First-principles data

compound & symmetry & case & theory & remark & result \\
\hline
(001)-oriented EuNiSi$_{2}$ surface & Cmcm & 4.0 Å slab & vdW-DF2 & not the ground state & mean density of states in a window of roughly ±0.2 eV centred on E$_{F}$ 1.448 states/eV per atom; spin polarization P close to the Fermi level 47.65 %; maximum atom-resolved spin moment 6.537 Bohr magnetons \\
A15 Mo$_{3}$Ge & - & Fe atom occupying a Ge lattice site ($\mathrm{Fe_{Ge}}$), on 1 of 8 sublattice sites & DFT (LDA) & doubtful: the run may have ended in a false, metastable or unconverged electronic or spin state & mean density of states in a window of roughly ±0.4 eV centred on E$_{F}$ 0.616 states/eV per atom; net spin magnetic moment per cell 0.000 Bohr magnetons; maximum atom-resolved spin moment 0.000 Bohr magnetons \\
B$_{2}$PAs & Cm & S atom occupying a P lattice site ($\mathrm{S_{P}}$), biaxially strained by +1.2% in the (10-10) plane ({211} in cubic notation), substituted fraction 1/9 & mBEEF & doubtful: it includes the strain energy of another functional's geometry & ΔE$_{sub}$ 2.2 eV \\
Y3AgPd8Bi4 & I4/mmm & - & DFT (r2SCAN) & - & mean density of states in a window of roughly ±0.4 eV centred on E$_{F}$ 0.442 states/eV per atom; mixing energy relative to YPd$_{2}$Bi and AgPd$_{2}$Bi in the P4/mmm structure 12.00 meV per atom \\